Al in place of Ge at the interface of GeO2 on Ge(111), 1.79×10¹⁴ per cm² by r²SCAN (remark: a nearly equal site gives another shift; includes band bending; an idealized interface; this method failed its lab check) → potential step from the dopant (rise of GeO2's bands against Ge's) 1.43 eV
Ga segregated at the SiO₂/Si(001) interface on the Si site, roughened interface model, 1.69×10¹⁴ cm⁻² by HSE (remark: includes band bending; an idealized interface; this method failed its lab check) → potential step from the dopant (rise of SiO2's bands against Si's) 0.18 eV